{"formula": "HfZrSn2Se8", "case": "two-dimensional structure", "xc": "DFT-LDA", "remark": "doubtful: it includes the strain energy of another functional's geometry", "E_mix (reference: ZrSnSe4 and HfSnSe4 sheets of the same type) [meV/atom]": 0.083}